Sc2SeTe2 (R-3m)
functional: rev-vdW-DF2
remark: doubtful: the gap is so narrow that the bands may be crossed or inverted
computed energy band gap: 0.0 eV

HfSnO4 (P-3m1), Cl incorporated on the O sublattice (next to 3 Sn), 1-in-16 replacement
functional: MACE-MPA-0+D3(BJ) (machine-learned potential)
energy of substitution: 1.5 eV

Ga2PAs (Pmc21)
functional: DFT-LDA
volume: 21 Å³ per atom

In2GaAs2Sb (100) (Imm2), 6.5 Å thin film
functional: GGA-PBEsol
electron affinity (EA): 4.6 eV